Computed values

bare IrO2(110), etch step CCl4(g) → CCl3 (on 1 Ir) + Cl (on 1 Ir), where the CCl3 is held only through its Cl, with no bond from its C to the surface (CCl4 breaking its C-Cl bond), 1.20 nm² cell / r2SCAN+rVV10 / Bader charge of the reacting Ir atom at the transition state: 1.72 e / Bader charge of the reacting C atom at the transition state: 0.44 e / Bader charge of the reacting Cl atom at the transition state: -0.31 e